Simulation summary

At the LAK on r2SCAN geometries level, Si3Ge (P-4m2) doped with sulfur to 7.5×10²⁰ cm⁻³ (6.25% of the germanium sites) (ordered alloy, periodic array of neutral dopants, at the undoped r2SCAN lattice, no spin-orbit coupling) (remark: not checked against measurements; its carriers are neither clearly free nor bound) shows a separation above the conduction band edge of the valley at 0.33 of the way from Γ to Z, undoped host of 0.156 eV.